formula; theory; n(0); ε∞; n(589 nm); E_onset (direct absorption, α = 1/μm) [eV]; theoretical absorption onset relative to the band gap [eV]; E_onset (direct absorption, α = 10/μm) [eV]
L21 Ru2TiSi; r²SCAN shifted to the HSE06 gap; 4.68; 21.9; 5.87; 1.25; 0.52; 2.02